Calculated properties

defect chalcopyrite zinc gallium telluride, tellurium self-interstitial (Te<sub>i</sub>), at the chemical potential limit most favorable to the defect by r2SCAN+rVV10 with HSE06 band edges (remark: further charges may be stable) → formation energy with Fermi level at valence band top (charge -2) 6.04 eV